Task: estimate the rVV10 result for C18Br6 (Fdd2, no. 43) (under 3 GPa).
Answer: lowest zone-centre optic mode frequency (negative when imaginary) 21.64 cm^-1

Task: estimate the PET-MAD-S 1.6 (machine-learned potential) result for Ga2AlB2P5 (R3m, no. 160).
Answer: lowest zone-centre optic mode frequency (negative when imaginary) 42.64 cm^-1

Q: What does MACE-MPA-0 (machine-learned potential) give for Au2Pd3NiIn2 (Amm2, no. 38)?
A: The arithmetic mean of the Voigt and Reuss shear moduli is 34.70 GPa, the VRH-averaged elastic modulus E is 95.21 GPa, the isotropic Poisson ratio (VRH) is 0.372, the longitudinal sound velocity vl (polycrystalline) is 3.707 km s⁻¹, the transverse acoustic velocity vT in polycrystalline form is 1.674 km s⁻¹ and the ΘD (elastic) is 219.5 K.

Task: estimate the rSCAN result for Fr2AgBr6 (Fm-3m, no. 225).
Answer: DOS within ~0.2 eV of EF 0.441 states/eV per atom

Task: estimate the vdW-DF-cx result for PtN2O2 (R-3m, no. 166).
Answer: formation enthalpy -0.49 eV per atom

Q: What does TM give for Si4CSn3 (Pmm2, no. 25) ((001) plane strained biaxially by +2%)?
A: The DOS within ~0.2 eV of EF is 0.158 states/eV per atom.

Task: estimate the HSE06 result for an ultrathin sheet of AmOCl.
Answer: ionisation energy 6.68 eV

Task: estimate the r2SCAN+D3(BJ) result for CO2 (P4_2/mnm, no. 136) (under 4 GPa).
Answer: lowest zone-centre optic mode frequency (negative when imaginary) 145.9 cm^-1